Calculated properties

[r2SCAN+rVV10] mono-Br-terminated Si(100)-(2×1) (one Br bonded to each dimer atom), etch step (*Si)2SiBr2 + HBr(g) → (*Si)SiBr3 + *SiH (HBr breaking the Si-Si back bond; once the site has reacted with 1 HBr), surface area of 1.18 nm² per cell (remark: includes the strain of a crowded layer): r(Si-Br) at the TS, bond formed = 3.34 Å, r(Si-H) at the TS, bond formed = 1.72 Å, Br-H separation at the saddle point (bond broken in the reaction) = 1.97 Å, Si–Si distance at the saddle point, bond broken by the reaction = 2.86 Å, lower bound on the magnitude of the transition-state imaginary frequency = 472 1/cm
[r2SCAN+rVV10] amorphous SiO2 surface bearing 4.1 OH per square nanometer, etch step (*O)2SiF2 + HBr(g) → (*O)SiBrF2 + *OH (HBr breaking the Si-O back bond; once the site has reacted with 1 HF), fourfold-coordinated Si, initially 1.57/1.58 Å from its F neighbors and 1.60/1.61 Å from its O neighbors, 1.61 Å bond dissociates, 1.45 nm² simulation cell (remark: one patch of a glass that a learned potential made; one site of one small amorphous model; the surface is metastable, as it has a lower form): Si-Br distance at the transition state (a bond that the reaction forms) = 2.76 Å, O-H distance at the transition state (a bond that the reaction forms) = 1.08 Å, scissile Br–H bond length in the transition structure = 1.90 Å, scissile Si–O bond length in the transition structure = 1.74 Å